DFT results

Si vacancy near the interface of HfO2/SiO2 on Si0.75Ge0.25(001) strained to Si, 1.7 Å into the Si0.75Ge0.25 from interface 1, the upper (001) face of Si0.75Ge0.25 against SiO2, at a site bonded to 1 Ge + 3 Si by HSE06 hybrid DFT (remark: one site in one model; a metastable level; a nearby site is lower; a lower state of another sort isn't counted; includes a wider rearrangement of the stack; not converged with the cell's size; this method missed its lab check) → thermodynamic charge transition level ε(-1/-2) referenced to the Si0.75Ge0.25 valence band maximum 0.89 eV, depth of the (-1/-2) level below the Si0.75Ge0.25 conduction band minimum 0.03 eV, E_t − E_v (-1/-2), a-SiO2 5.11 eV, conduction band minimum of amorphous SiO2 minus the (-1/-2) charge transition level 2.36 eV, E_t − E_v (-1/-2), a-HfO2 4.35 eV, conduction band minimum of amorphous HfO2 minus the (-1/-2) charge transition level 1.21 eV
SiO2 on Si0.75Ge0.25(001) strained to Si, Si dangling bond (backed by two Si and one Ge, a model of the Pb1 centre) near the interface, 1.0 Å into the Si0.75Ge0.25 from interface 1 by TASK (remark: one site in one model; one charge is only metastable; the same calculation in HSE06 failed its lab check on Si and SiC) → thermodynamic charge transition level ε(+1/0) referenced to the Si0.75Ge0.25 valence band maximum -0.42 eV
N on Si's site near the interface of pseudomorphic Si0.75Ge0.25 on Si(001), in the silicon, 3.7 Å away from interface 1 by TASK (remark: one site in one model; the same calculation in HSE06 missed its lab check) → thermodynamic charge transition level ε(0/-1) referenced to the Si0.75Ge0.25 valence band maximum 0.53 eV